gaseous La(OH)3 (name: trihydroxolanthanum) was studied in ωB97X-D3(BJ), where its r(La-O) (center to ligand) equals 2.194 Å, its smallest angle between two La–O bonds at the same La atom equals 118 deg and its largest O–La–O bond angle equals 119 deg.